DFT results

| Compound | Case | Method | Remark | BE(Al 2p3/2) relative to E_vac of the surface prior to adsorption (single-line experimental calibration) [eV] |
|---|---|---|---|---|
| pristine (0001) facet of α-phase Al2O3 | surface Al atom (bonded to 3 O, and to Cl of the adsorbate; 0.4 Å above the adsorbate-free surface's top heavy atom; one of 3 alike) beside intact adsorbed HfCl4, surface coverage 0.73 nm⁻² | HSE06 ΔSCF on r²SCAN+rVV10 geometries | its lab check passed, but had no case like this; its calibration, in a metal, may not carry over; at best metastable, as a reacted form is lower | 79.05 |